Computed values

At the PET-OMat-S (machine-learned potential) level, L12 AgAu3 shows a ΔE_mix vs. Fm-3m Au and Fm-3m Ag of -57.42 meV per atom. According to EAM (force field), L12 Ag3Au (Pm-3m) has a ΔE_mix vs. Fm-3m Au and Fm-3m Ag of 10.36 meV per atom. At the EAM (force field) level, L1₀-ordered AgAu shows a ΔE_mix vs. Fm-3m Au and Fm-3m Ag of 1.001 meV per atom.